Computed values

## BaInGeH (P3m1, no. 156), at the lattice parameters of SrInGeH
DFT-r2SCAN results
remark: doubtful: two programs disagree under PBEsol; without LO-TO splitting
maximum zone-center phonon frequency (no LO-TO splitting): 1060 cm^-1

## La3SnO (Pm-3m, no. 221), -0.8% isotropic strain within the (001) plane
DFT-PBEsol results
remark: without LO-TO splitting
maximum zone-center phonon frequency (no LO-TO splitting): 377 cm^-1

## Mg3HgS4 (P-43m), at 4 GPa
DFT-PBEsol results
lowest optical-branch frequency at the BZ center (negative for an imaginary mode): 42.80 cm^-1
mean phonon thermal conductivity κph at a temperature of 300 K: 3.139 W/m·K
directionally averaged lattice thermal conductivity at 300 K without isotope scattering: 3.172 W/m·K

## TiTa3 (Immm, no. 71), under 8 GPa
DFT-PBEsol results
lowest optical-branch frequency at the BZ center (negative for an imaginary mode): 68.88 cm^-1

## kesterite Cu2ZnGeTe4, (110)-plane biaxial strain: +1%, cell clamped out of plane
BEEF-vdW results
E_strain: 1.693 meV/atom
average in-plane normal stress (+ tensile, − compressive): 0.975 GPa

## NbW4Mo (C2/m, no. 12), uniaxial strain ∥ [010]: -3%
vdW-DF2 results
near-Fermi-level density of states (DOS, window half-width ≈ 0.2 eV): 0.443 states/eV per atom
E_strain: 13.89 meV/atom
axial stress under uniaxial loading (tensile positive): -8.323 GPa

## CdGaAlSTe2Se (P1)
r²SCAN+D3(BJ) results
remark: doubtful: it includes the strain energy of another functional's geometry
enthalpy of mixing ΔH_mix from the P1 end members CdGaAlSSe3 and CdGaAlSTe3: 5.032 meV/atom

## Ba2TlSbO6 (I4/m), at 8 GPa
HSE12s+SOC results
calculated band gap: 2.28 eV